| compound | space group | case | functional | remark | result |
|---|---|---|---|---|---|
| CuAu-ordered Ga0.5Al0.5As | P-4m2 | Fe replacing Ga, an ordered alloy, with the pure elements as reservoirs | rev-vdW-DF2 with HSE06 band edges | not checked against measurements | ΔH_f (E_F = E_VBM + E_g/2) 1.81 eV; most stable charge state with the Fermi level at midgap -1 e |
| the gas-phase dissociative electron attachment e⁻ + Ga(CF3)2 → Ga(CF3) + CF3⁻ | - | - | r²SCAN-D4//ωB97X-D3(BJ) | not checked against measurements | thermochemical onset at 0 K -0.30 eV |
| a-Al2O3 | - | reaction Al-O + CH3OH → Al-OCH3 + H-O of one molecule with one Al-O bond, at one 1.73 Å bond picked for a low transition state, with the attacked Al bonded to 4 O, and the leaving O to 3 Al at angles of 127° and 134° to the bond, in the product | r²SCAN+rVV10 | a learned potential made the glass; other bonds change too; the attacked bond doesn't fully break | r(Al_attacked–O_leaving) 1.83 Å; Al(attacked)–O(molecule) distance 1.86 Å; distance of the transferred hydrogen atom from the molecule's oxygen atom 2.33 Å; distance between the leaving O and the transferred H 0.97 Å |
| Er-substituted wurtzite AlN (4.17% cation-site substitution) | - | stress-free, one quasi-random Al46Er2N48 cell | r²SCAN+rVV10 | - | unit-cell volume per cation site 21.24 Å3; c/a ratio 1.597; internal parameter u averaged over the cell 0.3824 |
| Si-doped wurtzite AlN with Si on 6.25% of cation sites and charge-compensating vacancies on 2.08% of cation sites | - | (0001) film at +2% biaxial strain, one quasi-random Al44Si3N48 cell | DFT (r2SCAN) | not checked against measurements | lattice parameter a 3.160 Å; c 4.915 Å |
| free-standing (001) slab of tetragonal (P42/nmc) HfO2 with 6 cation layers | - | indexed on a 3.6 × 3.6 × 5.2 Å cell, with 1 × (O added as a peroxide) on each face per 25 Å² cell | r²SCAN+rVV10 | not checked against measurements; it may have no barrier to the lower form; only metastable | surface stress along the 5.04 Å cell edge (tensile positive) 2.50 N/m; τ_⊥ (surface stress normal to the 5.04 Å cell edge, tension positive) 2.50 N/m; absolute in-plane shear surface stress parallel to the 5.04 Å cell edge 6.16 N/m |
| Na–Pt pair (neutral atoms, isolated) | - | lowest electronic state found, positive if the Pt end is positive | scalar-relativistic r²SCAN | - | dipole at 0.25 Å internuclear separation 0.13 D; dipole at 0.3 Å internuclear separation -1.17 D; dipole at 0.35 Å internuclear separation -1.19 D; dipole at 0.4 Å internuclear separation 2.34 D; dipole at 0.45 Å internuclear separation 2.50 D; dipole at 0.5 Å internuclear separation 3.17 D |
| a free-standing (-101) film of 8 cation layers cut from monoclinic (P21/c) Hf0.5Zr0.5O2 | - | Hf and Zr in alternate planes, with 3 × (O added as a peroxide) on each face per 35 Å² cell | r²SCAN+rVV10 | not checked against measurements; the k-mesh can miss a band edge | mean electron affinity χ of the two faces, referenced to the bulk conduction band minimum 4.20 eV |
| Nb2N | P-31m | H migration by the interstitial mechanism, no tunneling, in the fastest direction, within the (001) plane | PBEsol + harmonic transition-state theory on rescaled r²SCAN geometries and vibrations | not checked against measurements; reaching this path from the most stable site may cost more | base-10 logarithm of the diffusivity D (m²/s) at 100 °C -15.3; base-10 logarithm of the diffusivity D (m²/s) at 400 °C -11.3; base-10 logarithm of the diffusivity D (m²/s) at 800 °C -9.5; activation energy for diffusion from the Arrhenius slope at 400 °C 0.66 eV; log₁₀[D₀/(m² s⁻¹)] at 400 °C -6.4 |
| initially bare Ni(111), after adsorbing 14.4 Cl per nm² | - | reaction 1/2 Cl2(g) → Cl(surface), 0.62 nm² cell | rev-vdW-DF2//r²SCAN+rVV10 | r2SCAN+rVV10 missed its lab check; a rebuilt layer, which a real surface needn't reach; its electronic state is in doubt | coverage-averaged reaction energy, 0 → this coverage -1.33 eV; mean energy change of the reaction on going from 9.6 nm⁻² to this coverage -0.72 eV |
| O vacancy occupied by two H in amorphous In-Ga oxide with In:Ga = 1:2 | - | - | hybrid DFT (HSE06) | a learned potential made the glass; not checked against measurements | site-to-site variation (standard deviation) of the lowest single-step migration energy, H moving among metals at charge 0 0.41 eV |
| C at the (11-22)[1-100] symmetric tilt grain boundary in hcp Ru | - | one solute atom per 0.95 nm² | RPBE | the same calculation in r2SCAN missed its lab check | E_seg at the most stable segregation site, relative to an interstitial site in bulk Ru (negative if bound) -0.79 eV |
| low-density non-crystalline InGaZnO4 (mass density 5.53 g/cm³) | - | O atom (bonded to 1 In, 2 Ga and 1 Zn; 3.67 Å from the defect) at an O vacancy (charge +2; the missing O was bonded to 1 Ga and 3 Zn; nearest metals Ga at 2.3 Å, Zn at 2.6 Å, Zn at 3.1 Å, Zn at 3.5 Å and Ga at 3.6 Å) | LAK on r²SCAN geometries | such values missed their lab check; a learned potential made the glass | ¹⁷O C_Q -2.96 MHz |
| the gas-phase dissociative electron attachment e⁻ + SiHFCl2 → SiHCl2⁻ + F | - | - | CCSD(T)//ωB97X-D3(BJ) | not checked against measurements | thermochemical onset at 0 K 4.35 eV |
| zinc blende Si0.5Ge0.5 | - | native Si interstitial, an ordered alloy, charge 0, C1 symmetry, local vibrational mode: the 2nd highest of 4 | RPBE at r²SCAN's lattice | - | harmonic frequency calculated in the 64-atom host supercell with one k-point 445 cm^-1 |
| c-boron nitride | - | nitrogen–boron divacancy, charge +1, spin 1/2, about Cs symmetry, nucleus: B with 4 N at 1.50 to 1.60 Å, 3.04 Å from the atom with the most spin, mean of 2 alike | DD-PBE0 on HSE06 geometries | - | isotropic ¹¹B hyperfine coupling constant -3.44 MHz; ¹¹B anisotropic hyperfine constant b (A∥ = a + 2b) 0.66 MHz; nuclear quadrupole coupling constant of ¹¹B -0.99 MHz; ∫(ρ↑ − ρ↓) dV over the atom's Voronoi cell -0.002 electrons |
| the aqueous oxidation of the Ge-Si bond of GeH2(SiH3)-SiH3 (a cluster model of SiGe) by H2O2 with H3O⁺ | - | 3 further explicit waters, etchant at 1 mol/L, its parts already together, one-step oxidation | ωB97M-V/SMD//B3LYP-D4 | this method missed its lab check; probably too high, as this functional overestimates saddles with a long O-O bond; ωB97M-V's barriers for Ge and SiGe are far above those from measured etch rates | Gibbs energy of activation at 25 °C taken as the largest increase from the reactants or any preceding minimum 143.8 kJ mol⁻¹; log10 k (Eyring, per bond, k in s⁻¹, 25 °C, 1 M preassociated etchant) -12.4 |
| aqueous-phase silicon–germanium bond oxidation of Si(OSiH3)2(GeH3)-GeH3 (a model cluster for SiGe covered by its native oxide) with peracetic acid as the oxidizer | - | 3 further explicit waters, etchant at 1 mol/L, multistep oxidation | r²SCAN-D4/SMD//B3LYP-D4 | this method missed its lab check; ωB97M-V's barriers for Ge and SiGe are far above those from measured etch rates | Gibbs energy of activation at 25 °C taken as the largest increase from the reactants or any preceding minimum 55.8 kJ mol⁻¹; common logarithm of the transition-state theory (TST) rate per bond per second in 1 molar etchant at 25 °C 3.0 |
| conversion of surface-bound MoO2Br2 and SiH3 into surface-bound MoO2Br and SiH3Br on Mo(111) | - | - | r²SCAN+rVV10//rev-vdW-DF2 | the same calculation in rev-vdW-DF2 missed its lab check; only an estimate, as no saddle converged | E_a relative to separately adsorbed reactants 2.53 eV |
| bare Cu(111) slab | - | reaction [C5H7O2]* + Hf(OiPr)4 → OiPr* + [C5H7O2]Hf(OiPr)3* (Hf(OiPr)4 = tetraisopropoxohafnium) at a full inhibitor layer of acetylacetone (enol) (bound by Hacac → C5H7O2* + ½ H2; 2.7 per nm²), 1.48 nm² cell, gas at 10 Pa | transition-state theory on optB88-vdW//r²SCAN+rVV10 | not checked against measurements; an unconfirmed saddle; with estimated vibrations | decadic logarithm of the rate coefficient in s⁻¹ for reaction out of the adsorbed state at 250 °C 5.5 |
| amorphous Ga-Zn mixed oxide with a molar Ga-to-Zn ratio of 1:1 | - | O atom (bonded to 3 Ga; 2.45 Å from the defect) at an O vacancy holding two H (charge 0; as two H on metals; the missing O was bonded to 2 Ga and 1 Zn; nearest metals Ga at 1.8 Å, Zn at 1.9 Å, Ga at 2.2 Å, Zn at 3.2 Å and Ga at 3.2 Å) | HSE06 on r²SCAN geometries | such values missed their lab check; a learned potential made the glass | ¹⁷O C_Q 6.58 MHz |
| first transition state in the aqueous cleavage of the Si-O bond of Si(OH)2-O in the ring Si(OH)2O(SiH2O) (a cluster model of strained SiO2) by water (helped by H3PO4) | - | 3 further explicit waters, etchant at 1 mol/L, associative path; at this point: Si-O forms | ωB97M-V/SMD//B3LYP-D4 | - | Wiberg bond index of the Si–O bond to the leaving group 0.65; IAO-derived charge of the silicon center 1.89 e; intrinsic atomic orbital (IAO) charge of the departing oxygen -1.01 e; Si-O WBO (bond being formed) 0.18 |
| reaction 4 Al(C2H5)3(g) + 2 Ti(CH3)Cl3(g) → TiAl2(s) + 2 Al(C2H5)2Cl(g) + TiCl4(g) + 9 C2H2(g) + 14 H2(g) | - | - | rev-vdW-DF2 | this method missed its lab check, putting depositions too far uphill | electronic reaction energy ΔE_r 26.11 eV; thermodynamic driving force as ΔG of reaction at 200 °C, each gas at 1 bar 10.77 eV; thermodynamic driving force as ΔG of reaction at 300 °C, each gas at 1 bar 8.24 eV; thermodynamic driving force as ΔG of reaction at 400 °C, each gas at 1 bar 5.69 eV |
| gas-phase reaction ScCl3(CO) → ScCl3 + CO | - | - | ωB97M-V//PBE0-D3(BJ) | not checked against measurements | BDE at 298 K 61.4 kJ mol⁻¹; G(products) − G(reactants) at 298 K and 1 bar 22 kJ mol⁻¹; G(products) − G(reactants) at 500 K and 1 bar -6 kJ mol⁻¹; G(products) − G(reactants) at 700 K and 1 bar -34 kJ mol⁻¹ |